{"formula": "Zr4Ta2C3", "sg": "P3m1, #156", "xc": "r2SCAN-L", "D(E) averaged from about 0.2 eV below to about 0.2 eV above E_F [states/eV per atom]": 0.939}
{"formula": "AlInSc2N4", "sg": "Pm, #6", "xc": "PBEsol", "remark": "without LO-TO splitting", "highest optical phonon frequency at Γ [cm^-1]": 667}
{"formula": "ZrNbCSn", "sg": "P-3m1, #164", "xc": "LDA", "cell volume per atom [Å3/atom]": 16.3}
{"formula": "ZrAuCd2", "sg": "P4/mmm", "xc": "SCAN", "calculated E_gap [eV]": 0.00}
{"formula": "ZnCd3Se2Te2", "sg": "R3m, #160", "xc": "optPBE-vdW", "formation enthalpy [eV atom⁻¹]": -0.52}
{"formula": "Al2ZnNiSr", "sg": "I4mm, #107", "xc": "r2SCAN-L", "cell volume per atom [Å3/atom]": 19.2}
{"formula": "Pd2K4S3O3", "sg": "Cm, #8", "xc": "AM05", "remark": "doubtful: it includes the strain energy of another functional's geometry", "ΔH_mix relative to K2PdO3 (C2/m) and K2PdS3 (C2/m) [meV per atom]": 69.75}
{"formula": "Mg2SiGeO6", "sg": "C2/m, #12", "xc": "PBEsol", "isotropic shear modulus μ (Hill approximation) [GPa]": 94.21, "modulus of elasticity (Hill average) [GPa]": 242.9, "highest Gamma-point phonon wavenumber of the calculated cell [cm^-1]": 765.9, "ΔH_mix relative to MgSiO3 (Cmcm) and MgGeO3 (Cmcm) [meV per atom]": 9.163, "VRH Poisson's ratio": 0.289, "longitudinal sound velocity v_l (polycrystalline) [km/s]": 8.226}